Simulation summary

Gd2AsO2 (space group I4/mmm) by HSE06 => net magnetic moment μ 2.75 μ_B/atom
TiFe2In (space group Fm-3m) by LDA => net magnetic moment μ 0.21 μ_B/atom
CrCo3 (space group Pm-3m), on the lattice of CrPd3 by r²SCAN => net magnetic moment μ 1.34 μ_B/atom
Pt2Co3 (space group R-3m), same cell size and shape as Pt2Cu3 by HISS => net magnetic moment μ 1.34 μ_B/atom
CoNiZnSn (space group F-43m) by PBEsol => net magnetic moment μ 0.15 μ_B/atom
MnSn2 (space group I4/mcm) by LDA => net magnetic moment μ 0.80 μ_B/atom
AgMnInS3 (space group P1) by Hartree-Fock => net magnetic moment μ 0.00 μ_B/atom
Cr2Ni5Pt (space group I4/mmm) by PBEsol (remark: doubtful) => net magnetic moment μ 0.55 μ_B/atom
CoNi2In3 (space group P4/mmm) by r²SCAN => net magnetic moment μ 0.24 μ_B/atom
LiMn2GaO4 (space group I-42m) by HISS (remark: not the ground state) => net magnetic moment μ 1.25 μ_B/atom
MnPd7 (space group Fm-3m), on the lattice of MnFe7 by WC => net magnetic moment μ 0.63 μ_B/atom
CdCo3O4 (space group P-4m2) by TPSS (remark: not the ground state) => net magnetic moment μ 1.10 μ_B/atom